First-principles data

Formula & Space group & Case & Functional & Remark & Substitution energy [eV] \\
\hline
Sr2Pt4Zn3In & P-4m2 & Tl substituting for In, 1 in 4 & PET-OMAD-S (machine-learned potential) & - & 0.8 \\
Hf6PtSn & Pm-3 & Ir substituting for Pt, 1 in 4 & r2SCAN+SOC & doubtful: it includes the strain energy of another functional's geometry & 0.5 \\
trigonal Zr3HfSb2As2 & P3m1 & Ge on the As site (next to 6 Zr), substitution level 1/8 & r2SCAN+SOC & - & 0.9 \\
orthorhombic CaSr2NAs & Imma & P on the As site, substitution level 1/8 & DFT (r2SCAN) & - & 0.4 \\
monoclinic ordered Ge0.875Si0.125 & Pm & Al on the Ge site (site 7 of 7), substitution level 1/28 & DFT-PBEsol & - & 0.3 \\
tetragonal PdRuLaSi2 & I-4m2 & Zr on the La site, substitution level 1/9 & PET-MAD-S 1.6 (machine-learned potential) & - & 1.0 \\
rhombohedral Hf2CSn & R-3m & vanadium on the Hf site, substitution level 1/14 & DFT (r2SCAN) & - & 1.2 \\
hexagonal SnZnBa & P63/mmc & Al on the Zn site, substitution level 1/8 & PET-OMAD-S (machine-learned potential) & - & 0.0 \\
monoclinic Mo5WTa6 & C2/m & Ti on the Mo site (site 3 of 3), substitution level 1/10 & optPBE-vdW & doubtful: it includes the strain energy of another functional's geometry & 0.4 \\
tetragonal TaMgN2 & I41/amd & C on the N site, substitution level 1/16 & hybrid DFT (HSE06) & - & 2.0 \\
TaNb2Al & P4/mmm & Mo substituting for Ta, 1 in 8 & PET-OMat-S (machine-learned potential) & - & 0.0 \\
monoclinic CuPtTe4 & P2/m & Ag on the Cu site, substitution level 1/8 & hybrid DFT (HSE06) & - & 0.1 \\
CsCl-type RhIn & Pm-3m & Sb substituting for Rh, 1 in 16 & hybrid DFT (HSE06) & - & 4.0 \\
monoclinic Al2InScN4 & C2/m & Cd on the Al site, substitution level 1/8 & DFT (r2SCAN) & doubtful & 5.5 \\
orthorhombic Ga5InAs4Sb2 & Pmm2 & Si on the Ga site (site 3 of 5), substitution level 1/10 & SevenNet-0 (machine-learned potential) & - & 0.8 \\
δ-Al3Ni2 & P-3m1 & Fe substituting for Ni, 1 in 18 & PET-OMat-S (machine-learned potential) & - & 1.1 \\
BaSc2Pt2 & I4/mmm & Mg substituting for Sc, 1 in 10 & DFT (r2SCAN) & - & 0.2 \\
3R beta-CuCNS & R3m & Fe substituting for Cu, 1 in 8 & AM05 & doubtful: it includes the strain energy of another functional's geometry & 1.0 \\
tetragonal Pt8Mg & I4/mmm & Cu on the Pt site (next to 1 Mg and 11 Pt), substitution level 1/24 & DFT (r2SCAN) & - & 0.0 \\
rhombohedral CuGeAsS & R3m & Ga on the Ge site, substitution level 1/13 & DFT (r2SCAN) & - & -0.9 \\
anti-NiAs-type NbN & - & B on the N site, substitution level 1/18 & hybrid DFT (HSE06) & - & 2.0 \\
cubic GaLa3O & Pm-3m & Cl on the O site, substitution level 1/8 & hybrid DFT (HSE06) & doubtful: it includes the strain energy of another functional's geometry & 4.1 \\
YNiZn4 & P-6m2 & Li substituting for Zn (6-fold site), 1 in 24 & DFT-PBEsol & - & 0.3 \\
monoclinic InZn2AgSr & C2 & Au on the Ag site, substitution level 1/5 & DFT-PBEsol & - & -0.8 \\